DFT results

Crystal  Case  Theory  Remark  Result
bare (111) face of copper  reaction Hf(NMe2)4 → Hf(NMe2)3* + NMe2* (Hf(NMe2)4 = tetrakis(dimethylamido)hafnium) at a full inhibitor layer of (dimethylamino)dimethyl(octyl)silane (bound by SiMe2(nOct)(NMe2) → SiC12H28N* + ½ H2; 1.3 per nm²), 1.48 nm² cell  r²SCAN+rVV10  an unconfirmed saddle; the inhibitors move aside, over an unknown barrier  Hf–N distance between the reacting atoms in the transition state 2.95 Å; Hf–Cu distance between the reacting atoms in the transition state 2.87 Å; N–Cu distance between the reacting atoms in the transition state 2.09 Å
bare (110) face of tungsten  reaction Hf(NMe2)4 → Hf(NMe2)3* + NMe2* (Hf(NMe2)4 = tetrakis(dimethylamido)hafnium) at a full inhibitor layer of acetylacetone (enol) (bound by Hacac → C5H7O2* + ½ H2; 2.7 per nm²), 1.48 nm² cell  r²SCAN+rVV10  an unconfirmed saddle; the inhibitors move aside, over an unknown barrier  Hf–N distance between the reacting atoms in the transition state 2.99 Å; N–W distance between the reacting atoms in the transition state 2.19 Å